gaseous SiH3(CF3), name: (trifluoromethyl)silane by binary-encounter-Bethe (BEB) theory on G0W0 levels//ωB97X-D3(BJ) (remark: not checked against measurements) → electron-impact ionization rate coefficient (Maxwellian electrons, kT = 2 eV) 5.2e-17 m³/s, electron-impact ionization rate coefficient (Maxwellian electrons, kT = 3 eV) 6.9e-16 m³/s, electron-impact ionization rate coefficient (Maxwellian electrons, kT = 5 eV) 6.6e-15 m³/s, electron-impact ionization rate coefficient (Maxwellian electrons, kT = 10 eV) 4.6e-14 m³/s
amorphous indium-zinc oxide (1:3 In:Zn), O atom (bonded to 1 In and 2 Zn; to 1 In and 3 Zn without the defect; 1.47 Å from the defect) at interstitial H (charge +1; as a hydroxyl; nearest metals Zn at 2.4 Å, Zn at 2.4 Å, Zn at 2.5 Å, Zn at 2.5 Å and In at 3.0 Å) by HSE06 on r2SCAN geometries (remark: such values missed their lab check; a learned potential made the glass; includes a lasting rearrangement of the glass) → quadrupole coupling C_Q of ¹⁷O -2.92 MHz
amorphous oxide with a metal composition of In:Ga:Zn = 10:1:1, Zn atom (bonded to 4 O; 3.25 Å from the defect) at interstitial H (charge +1; as a hydroxyl; nearest metals Ga at 2.4 Å, In at 2.6 Å, In at 2.8 Å, In at 2.9 Å and Zn at 3.2 Å) by r2SCAN meta-GGA (remark: not checked against measurements; a learned potential made the glass; includes a lasting rearrangement of the glass; without the cell's charged background, about 0.2 eV higher per unit of positive charge; with the core hole its sign may differ) → initial-state Zn 1s binding-energy shift (relative to its element's mean in the defect-free film) -0.44 eV, initial-state Zn 1s binding-energy shift (relative to the same atom without the defect) 0.07 eV
C-type yttrium oxide, Al_Y-Al_Y complex, charge 0, C1 symmetry, local vibrational mode: the 3rd highest of 3, mostly of atoms other than the defect's Al and Al by r2SCAN meta-GGA (remark: its lab check passed, but had no case like this; the structure may be metastable in r2SCAN; may lie within the host's longitudinal optical band) → harmonic wavenumber 637 cm-1
HfSSe (S-Hf-Se from the top) on HfSe2 in the AbC AbC stacking, stacking sequence read from the bottom up, capital letters denote anions, lattice-matched by strain by DFT-LDA (remark: not checked against measurements; rough, as the gap is nearly or fully closed) → valence band maximum relative to the vacuum above -5.441 eV, conduction band minimum relative to the vacuum above -5.298 eV
the gas-phase abstraction Sn(CH3)4 + CH3 → Sn(CH2)(CH3)3 + CH4 by CCSD(T)//ωB97X-D3(BJ) → reaction enthalpy at 298 K -8.7 kJ/mol
sinoite (disilicon dinitride oxide), Cu_Si center, overall spin moment 1 μB when the defect charge is -2, 0 μB when it is -3 by r2SCAN meta-GGA → mass-weighted displacement ΔQ between the charge states (-2/-3) 2.79 amu^½ Å, largest displacement of an atom between the charge states (-2/-3) 0.27 Å
amorphous indium-zinc oxide (5:1 In:Zn), O atom (bonded to 4 In; 2.99 Å from the defect) (the lower in shift of 2 such) at an O vacancy with one H 2.8 Å away (charge -1; as H on metal; the missing O was bonded to 2 In and 1 Zn; the metals nearest to the vacant site are In at 1.8 Å, Zn at 1.9 Å, In at 2.5 Å, Zn at 2.7 Å and In at 3.6 Å) by r2SCAN meta-GGA (remark: not checked against measurements; a learned potential made the glass; it may ionize in a larger cell; metals trap two of the electrons, and in HSE06 such forms are almost never as stable as charge +1; without the cell's charged background, about 0.2 eV higher per unit of positive charge; with the core hole its sign may differ) → initial-state O 1s binding-energy shift (relative to its element's mean in the defect-free film) -0.28 eV, initial-state O 1s binding-energy shift (relative to the same atom without the defect) -0.02 eV
interstitial H near the interface of nitrided SiO2 on Si0.75Ge0.25(110) strained to Si, 0.5 Å into the amorphous SiO2 from interface 1, bonded to 1 N at charge +1, bonded to 1 Si at charge -1 by HISS (remark: one site in one model; one charge is only metastable; the same calculation in HSE06 missed its lab check) → transition level above valence band of Si0.75Ge0.25 (+1/-1) 1.25 eV
AlN(10-10) with every top-layer Al capped by one OH group and every top-layer N capped by one H, recoil ejection of H from the surface, outermost H atom with 1 H-O bond to the surface, recoil along the outward surface normal, 0.93 nm² cell, 0 K by r2SCAN molecular dynamics (remark: not checked against measurements) → outward kinetic energy left to the H once it has escaped (estimated after a recoil of 6.419 eV) 0.14 eV, outward kinetic energy left to the H once it has escaped (estimated after a recoil of 8.015 eV) 2.02 eV
Mo3Si in Pm-3n, randomly placed interstitial O atoms, 6.2 per 100 lattice sites by DFT (PBEsol) (remark: the interstitials may not be on their most stable site; not fully relaxed) → typical distance from O to the nearest O 3.75 Å, typical distance from O to the nearest Si 1.70 Å, typical distance from O to the nearest Mo 2.03 Å, typical distance from Si to the nearest Si 4.06 Å, typical distance from Si to the nearest Mo 2.63 Å, typical distance from Mo to the nearest Mo 2.43 Å
alpha-Al2O3 in R-3c, Hf on Al's site next to a vacancy of Al, in its lowest form at each charge by HSE06 hybrid DFT (remark: the supercell may bias an open shell's anisotropy; not checked against measurements) → slope of the formation energy with tensile biaxial strain in the (001) plane (charge 0) -223 meV/%, slope of the formation energy with tensile strain under uniaxial stress along [100] (charge 0, minimum over orientations) -113 meV/%, slope of the formation energy with tensile strain under uniaxial stress along [100] (charge 0, maximum over orientations) -30 meV/%
amorphous oxide with a metal composition of In:Ga:Zn = 1:2:1, O atom (bonded to 2 Ga and 1 Zn; 3.64 Å from the defect) at interstitial H (charge -1; as a hydroxyl; nearest metals Ga at 2.5 Å, In at 2.7 Å, In at 3.0 Å, Ga at 3.1 Å and Zn at 3.1 Å) by LAK on r2SCAN geometries (remark: such values missed their lab check; a learned potential made the glass; it may ionize in a larger cell; metals trap two of the electrons, and in HSE06 such forms are almost never as stable as charge +1) → quadrupole coupling C_Q of ¹⁷O 4.85 MHz
TiN(111), with a full layer of NH in the places of the next N, reaction N-H* + Sn(NMe2)4 → N-Sn(NMe2)3* + HNMe2 (first ligand exchange), 0.93 nm² cell by r2SCAN+rVV10 → zero-point correction to the reaction energy (from the separated reactants to the separated products) 0.02 eV
amorphous oxide with a metal composition of In:Ga:Zn = 5:1:3, O atom (bonded to 2 In and 1 Zn; 3.05 Å from the defect) at an O vacancy with one H 3.0 Å away (charge -1; as H on metal; the missing O was bonded to 1 Ga and 2 Zn; the metals nearest to the vacant site are Ga at 1.6 Å, Zn at 1.7 Å, Zn at 2.0 Å, Zn at 3.0 Å and Zn at 3.2 Å) by LAK on r2SCAN geometries (remark: such values missed their lab check; a learned potential made the glass; it may ionize in a larger cell; metals trap two of the electrons, and in HSE06 such forms are almost never as stable as charge +1) → quadrupole coupling C_Q of ¹⁷O 5.34 MHz
H diffusion in bulk Ir by r2SCAN meta-GGA (remark: this method missed its lab check) → energy of the substitutional H above the most stable state of H there 0.68 eV, energy of the interstitial H above the most stable state of H there 0.00 eV